r2SCAN+rVV10 gives Be4Si2O7(OH)2 (space group Imm2) a magnetic moment of 0.00 Bohr magnetons per atom.
r2SCAN predicts that TiPtAl intermetallic (space group P63/mmc) has a magnetic moment of 0.00 Bohr magnetons per atom.